When Ba substituting for Sr in Sr4BiP2 in I-42d (1 in 16) is calculated with HSE06, the density of states within about 0.4 eV of the Fermi level is 0.614 states/eV per atom.
We ran r2SCAN on a Gd(Hf) center (8-fold site) in Hf5Si3 in P6_3/mcm, No. 193 (1/20 substitution) and found that its density of states within about 0.4 eV of the Fermi level is 0.455 states/eV per atom, its spin polarisation near the Fermi level is -0.34 %, its net spin moment of the cell is 7.197 μB and its largest spin moment on one atom is 7.180 μB.
When Al3Cu2 in P-3m1, No. 164 is calculated with LAK, the density of states within about 0.4 eV of the Fermi level is 0.223 states/eV per atom.
We ran PBEsol on Ga4NiPd3 in R3, No. 146 and found that its density of states within about 0.4 eV of the Fermi level is 0.317 states/eV per atom.
When AgLa2Zn in Pm, No. 6 is calculated with HSE06, the density of states within about 0.4 eV of the Fermi level is 0.886 states/eV per atom.
When a neutral Ge vacancy in MnGaGe in I4/mmm (30-atom cell) is calculated with PBEsol, the density of states within about 0.4 eV of the Fermi level is 0.533 states/eV per atom, the spin polarisation near the Fermi level is -30.93 %, the net spin moment of the cell is 18.79 μB and the largest spin moment on one atom is 2.014 μB.
We ran rev-vdW-DF2 on As2S3Sb4Te in Cm, No. 8 and found that its density of states within about 0.4 eV of the Fermi level is 0.075 states/eV per atom.
We ran r2SCAN on In5LaMn in P4/mmm, No. 123 and found that its density of states within about 0.4 eV of the Fermi level is 0.503 states/eV per atom, its spin polarisation near the Fermi level is -12.90 % and its largest spin moment on one atom is 3.904 μB.
When Al substituting for Zn (6-fold site) in CaZn2 in P63/mmc (1 in 24) is calculated with r2SCAN, the density of states within about 0.4 eV of the Fermi level is 0.411 states/eV per atom.
When a neutral Cu interstitial in In8N5P3 in Pm (32-atom cell) is calculated with PBEsol, the density of states within about 0.4 eV of the Fermi level is 0.115 states/eV per atom.
We ran HSE06 on a neutral V(Ga) center (next to 2 Fe and 9 Ga) in FeGa12Mn in Amm2, No. 38 (28-atom host supercell) and found that its density of states within about 0.4 eV of the Fermi level is 0.239 states/eV per atom.
When a neutral V(Se) center (5-fold site) in La3ScSe8Sr3 in R-3m, No. 166 (30-atom host supercell) is calculated with WC, the density of states within about 0.4 eV of the Fermi level is 0.483 states/eV per atom.
We ran LDA on Cu3MnTe4 in P-43m, No. 215 and found that its density of states within about 0.4 eV of the Fermi level is 0.466 states/eV per atom, its spin polarisation near the Fermi level is 50.92 %, its largest spin moment on one atom is 2.426 μB, its magnetocrystalline anisotropy (positive for an easy axis) is 0.000 meV/atom, its magnetocrystalline anisotropy per volume (positive for an easy axis) is 0.000 MJ/m³ and its orbital moment of the most magnetic element is 0.108 μB.
When Ge3MgRh4Sr2 in C222, No. 21 is calculated with r2SCAN, the density of states within about 0.4 eV of the Fermi level is 0.408 states/eV per atom.
When Ir substituting for Ru (next to 3 Pt and 9 Ru) in Ru5Pt in P-62m (1 in 30) is calculated with HSE06, the density of states within about 0.4 eV of the Fermi level is 0.713 states/eV per atom.
We ran r2SCAN on a Bi(Sb) center in AuHf3Sb2Zr3 in P31m, No. 157 (1/6 substitution) and found that its density of states within about 0.4 eV of the Fermi level is 0.574 states/eV per atom.
When a neutral V(Ba) center (next to 7 Ba and 1 Sr) in Ba8CaSr2 in P-1, No. 2 (33-atom host supercell) is calculated with PBEsol, the density of states within about 0.4 eV of the Fermi level is 1.508 states/eV per atom.
When an Y(Sc) center in BiSbSc2 in P6_3/mmc, No. 194 (1/16 substitution) is calculated with PBEsol (remark: doubtful), the density of states within about 0.4 eV of the Fermi level is 0.282 states/eV per atom.
When Au5CuY8Zn2 in I4/mmm, No. 139 is calculated with HSE06, the density of states within about 0.4 eV of the Fermi level is 0.485 states/eV per atom.
We ran HISS on a Nb(W) center in WP2 (tungsten diphosphide) in C2/m, No. 12 (1/12 substitution) and found that its density of states within about 0.4 eV of the Fermi level is 0.216 states/eV per atom.
We ran r²SCAN+rVV10 on a Zn(Ti) center in alpha-AuTi (1/16 substitution) and found that its density of states within about 0.4 eV of the Fermi level is 0.606 states/eV per atom.
When F substituting for N in HfZrN in P3m1 (1 in 9) is calculated with HSE06, the density of states within about 0.4 eV of the Fermi level is 0.471 states/eV per atom.
We ran rVV10 on a Sr(Y) center in Rh3Y2Zr in P-3m1, No. 164 (1/12 substitution) and found that its density of states within about 0.4 eV of the Fermi level is 0.616 states/eV per atom.
We ran SCAN on a neutral V(In) center in CuInNi4 in F-43m, No. 216 (24-atom host supercell) (remark: not the ground state; doubtful) and found that its density of states within about 0.4 eV of the Fermi level is 0.988 states/eV per atom.
When C2N4Nb5W in P3m1, No. 156 is calculated with r²SCAN+D3(BJ)-ATM, the density of states within about 0.4 eV of the Fermi level is 0.279 states/eV per atom.
When Ba9In4N in P-1, No. 2 is calculated with r2SCAN, the density of states within about 0.4 eV of the Fermi level is 0.966 states/eV per atom.
When a neutral V(Co) center in Co3Cu3Te8 in R-3m, No. 166 (28-atom host supercell) is calculated with PBEsol, the density of states within about 0.4 eV of the Fermi level is 0.567 states/eV per atom.
We ran r2SCAN on a neutral Ru vacancy in Zr3RuFe2 in P4/mmm (24-atom cell) and found that its density of states within about 0.4 eV of the Fermi level is 0.798 states/eV per atom, its spin polarisation near the Fermi level is -23.21 %, its net spin moment of the cell is 5.872 μB and its largest spin moment on one atom is 1.863 μB.
When TiAu3Zn2 in P4/mmm is calculated with r2SCAN, the density of states within about 0.4 eV of the Fermi level is 0.418 states/eV per atom, the spin polarisation near the Fermi level is 14.04 % and the largest spin moment on one atom is 0.832 μB.
We ran vdW-DF-C09 on a neutral S(In) center in C2InSSc4 in P-6m2, No. 187 (32-atom host supercell) and found that its density of states within about 0.4 eV of the Fermi level is 0.306 states/eV per atom.
When an O(N) center (site 1 of 3) in HfN5Ti5 in P-1, No. 2 (1/15 substitution) is calculated with r2SCAN, the density of states within about 0.4 eV of the Fermi level is 0.467 states/eV per atom.
When W substituting for Sn in A15 Nb3Sn in Pm-3n (1 in 8) is calculated with r2SCAN, the density of states within about 0.4 eV of the Fermi level is 0.981 states/eV per atom.